Compound  Space group  System  measured  Functional  Result
Pd4SiGe3  R3  -  -  LDA (VWN)  total density of states (TDOS) at EF 0.328 states/eV per atom
Sc2TiAlO6  P4/mmm  -  -  PBE  total density of states (TDOS) at EF 0.346 states/eV per atom
fluorite-type CoSi2  Fm-3m  -  Young's modulus = 160 GPa, C11 = 225 GPa (single crystal, 298 K, ultrasonic), C12 = 138 GPa (single crystal, 298 K, ultrasonic)  r2SCAN  total density of states (TDOS) at EF 0.322 states/eV per atom; mean magnitude of the group velocity on the Fermi surface 7.878 10⁵ m/s; Voigt–Reuss–Hill shear modulus 78.27 GPa; E_VRH 207.3 GPa; elastic stiffness constant C11 267.8 GPa; elastic stiffness constant C12 161.6 GPa
CdGeS2  I4/mcm  (001) biaxial strain, ε = +1.2%  -  optB88-vdW  total density of states (TDOS) at EF 0.393 states/eV per atom; strain energy 0.587 meV per atom; mean in-plane normal stress in the tension-positive convention 0.297 GPa